Hf₂PdAu₃ (P4mm, #99) | r²SCAN+rVV10+SOC | density of states within about 0.2 eV of the Fermi level: 0.234 states/eV per atom
Pu3Ga (Pm-3m) | r2SCAN (remark: not the ground state) | density of states within about 0.2 eV of the Fermi level: 0.793 states/eV per atom | mean Fermi velocity: 2.701 10⁵ m/s | spin polarisation near the Fermi level: 32.36 % | largest spin moment on one atom: 5.399 μB
Nb₂MnPd(1 1 0) (P4/mmm, #123), 6.1 Å film | r2SCAN (remark: doubtful) | density of states within about 0.2 eV of the Fermi level: 0.539 states/eV per atom
WPd3, (100) film, about 9 Å thick ({0001} on the underlying hexagonal axes) | LDA | density of states within about 0.2 eV of the Fermi level: 0.841 states/eV per atom
ZrTiAg (P4/nmm), (101) surface, 9.7 Å film | PBEsol | density of states within about 0.2 eV of the Fermi level: 1.293 states/eV per atom
Rh2Si (Pnma), (001) surface, 11.1 Å film | PBEsol | density of states within about 0.2 eV of the Fermi level: 0.778 states/eV per atom
Au₂Ag₇Ga₂(0 1 0) (C2/m, #12), 12.0 Å film | vdW-DF-C09 | density of states within about 0.2 eV of the Fermi level: 0.333 states/eV per atom
Mg₂PdGa₃(101̄0) (P6₃/mmc, #194), 9.0 Å film | r²SCAN+D3(BJ) | density of states within about 0.2 eV of the Fermi level: 0.345 states/eV per atom
SrNiSi₂(112̄0) (R3m, #160), 7.8 Å film | r2SCAN | density of states within about 0.2 eV of the Fermi level: 0.492 states/eV per atom
La₂Pt₃PdSn₂(112̄0) (P3m1, #156), 11.5 Å film | HSE06 | density of states within about 0.2 eV of the Fermi level: 0.529 states/eV per atom
MgSc₆Cu₅(0 1 0) (Cmmm, #65), 13.8 Å film | r2SCAN | density of states within about 0.2 eV of the Fermi level: 0.741 states/eV per atom
V₅GaAl₂(1 0 0) (I4/mmm, #139), 5.5 Å film | HISS | density of states within about 0.2 eV of the Fermi level: 0.482 states/eV per atom